Calculated properties

Task: estimate the r2SCAN+D3(BJ) result for the neutral Vac_Cl defect (site 2 of 2) in rhombohedral AlCl6Sc [R3, no. 146] (32-atom simulation cell).
Answer: net magnetic moment of the simulation cell (spin only) 1 μ_B and highest spin magnetic moment among all atomic sites 0.432 μ_B